Sn3SiGe5C9 [P31m], Sb substituting for Sn, 1 in 6 / DFT-PBEsol / length of lattice vector a 5.753 Å / unit-cell parameter c 8.207 Å / average distance from the dopant site to its 4 nearest neighbors 2.109 Å / change in average atomic volume -0.146 %
tantalum molybdenum sulfide TaMoS₄, 2D sheet / DFT-PBEsol / length of lattice vector a 3.234 Å / lattice parameter b 5.607 Å / average nearest-neighbor distance 2.413 Å / thickness d from the bottommost to the topmost atom 3.111 Å / mean nearest-neighbour (NN) distance of molybdenum for a coordination number of 6 2.409 Å